Calculated properties

ordered Mg0.125Zn0.875O (P3m1, #156) was studied in r²SCAN+rVV10, where its G-modulus equals 41 GPa and its E equals 113 GPa.

Heusler AlNi2V was studied in r2SCAN meta-GGA, where its ΔEf equals -0.40 eV/atom.

Within HSE06 hybrid DFT, MgMo2O6 (magnesium molybdenum oxide) (P21/c, #14) is found to have a high-frequency dielectric constant of 5.90, a lowest zone-center optical phonon frequency of 127 cm-1 and a highest Γ-point phonon frequency including LO–TO splitting of 900 cm-1.

Ca2NiGaO5 (calcium nickel gallium oxide) (Ima2, #46) was studied in r2SCAN meta-GGA, where its ΔEf equals -2.34 eV/atom.

Mg3Se2Te (C2/c, #15) (temperature: 300, grain: 20) was studied in Boltzmann equation in r²SCAN, where its direction-averaged lattice contribution to the thermal conductivity at 300 K from Boltzmann transport theory at the r2SCAN level equals 1.81 W/(m·K), its smallest principal value of the lattice thermal conductivity tensor at 300 K from the Boltzmann transport equation with r²SCAN equals 1.68 W/(m·K), its max-to-min anisotropy ratio of the phonon thermal conductivity at 300 K from r²SCAN BTE calculations equals 1.17, its mean relative phonon linewidth at 300 K (BTE, r2SCAN) equals 6.48 %, its proportion of κL due to wave-like phonon tunnelling at 300 K (Boltzmann equation, r2SCAN) equals 20.61 % and its average lattice thermal conductivity at 300 K for a grain size of 20 nm (r2SCAN) equals 1.07 W/(m·K).

intermetallic Li3Ag (Pmmn, #59) was studied in r2SCAN meta-GGA, where its total magnetic moment per atom equals 0.00 Bohr magnetons per atom.

A (001) slab of Nb4ZnSi (niobium zinc silicide) (P4/mcc, #124) was studied in r2SCAN meta-GGA, where its vacuum work function equals 4.47 eV.

Within HSE06 hybrid DFT, Rb2Sn2O3 (rubidium tin oxide) (I213, #199) is found to have a calculated smallest direct gap of 2.07 eV.

Within HSE06 hybrid DFT, ordered In0.5Al0.5Se (I4/mcm, #140) is found to have a calculated Eg of 0.23 eV.

Within r²SCAN+U, the (110) surface of NiV2O6 (C2/c) is found to have a surface energy per unit area of 0.40 J/m2.

Within r²SCAN+rVV10, ZrMnSi (Pnma) is found to have a width of the hyperbolic energy window of 0.00 eV, a C*ab of 3, a CIELAB L* of 77, an a* value of -2, a b* color value (+ yellow, − blue) of 2 and a solar absorptance of a flat surface of 47 %.

OsAs12O20 (I23) was studied in G0W0@r²SCAN, where its G0W0 onset of fast impact ionisation for electrons equals 4.39 eV, its calculated G₀W₀ bandgap Eg entering the impact ionisation rates equals 1.86 eV, its onset energy of fast impact ionization for holes (G0W0) equals 5.7 eV and its G0W0 quasiparticle lifetime of electrons 15 eV above the conduction band minimum equals 0.71 fs.